Computed values

Q: What does HSE06 hybrid DFT give for a Si vacancy close to the SiO2/strained Si0.75Ge0.25(110) interface (in-plane lattice constant of Si) (0.8 Å into the Si0.75Ge0.25 from interface 2, at a site bonded to 1 O + 3 Si) (remark: one site in one model; this method missed its lab check)?
A: The isotropic part of the 29Si hyperfine tensor at the atom with the largest spin, charge state -1 is -554.3 MHz.